Simulation summary

compound	case	theory	shortest C-Ru distance (adsorbate C, surface Ru) [angstrom]	shortest I-Ru distance (adsorbate I, surface Ru) [angstrom]	largest C-H bond length inside the adsorbate [angstrom]	C–C bond distance in the adsorbate [angstrom]	internal C-I bond length of the adsorbate [angstrom]
CH<sub>3</sub>CHI adsorbate on Ru(0001) predosed with 1.3 hfac per square nanometre	1.59 nm² cell, hfac: hexafluoroacetylacetonate	rev-vdW-DF2	2.09	2.73	1.11	1.51	2.29